formula  symmetry  case  functional  formation enthalpy [eV atom⁻¹]  observed
Li3MgN12Ti6V2  No. 2  -  DFT (r2SCAN)  -1.50  -
B3I2N3  No. 5  -  r2SCAN+rVV10  -1.01  -
Lu2N9Sc7  No. 148  -  hybrid DFT (HSE06)  -2.00  -
Ag3Ba3V4  No. 12  non-spin-polarized  DFT (r2SCAN)  -0.10  -
CuMgO2  Cmmm  -  r2SCAN+U  -1.89  -
S5Te2  No. 152  -  r2SCAN+rVV10  0.05  -
o'-P2O5  Pnma  -  DFT (r2SCAN)  -2.12  P4O10 (hexagonal, R3c): formation enthalpy -2984 kJ/mol (298.15 K, relative to white P)
MgPdInSb3  Imm2  -  r2SCAN+rVV10  -0.20  -
Si2VW  No. 107  -  DFT (r2SCAN)  -0.08  -
Cu2Fe2S5W  No. 2  -  r2SCAN+rVV10  -0.51  -
FMnO4S  No. 2  -  r2SCAN+U  -1.89  -
CrCuMgSnVZn  No. 166  -  DFT (r2SCAN)  -0.07  -
CaNb4Pd2  No. 2  -  DFT (r2SCAN)  -0.25  -
CrO5Si2  No. 12  -  r2SCAN+U  -2.73  -
BaCrMoTe4  P-1  -  DFT (r2SCAN)  -0.80  -
FeSi3  No. 47  -  DFT (r2SCAN)  -0.11  -